The (0001) surface of Fe3Co4Ge2 in P-3m1, no. 164 (outermost layer Ge, subsurface Co and Fe and, on the other side, outermost layer Co, subsurface Fe and Fe) was studied in DFT (r2SCAN), where its mean surface energy equals 2.19 J/m² and its mean tensile surface stress averaged over directions equals 2.4 N/m.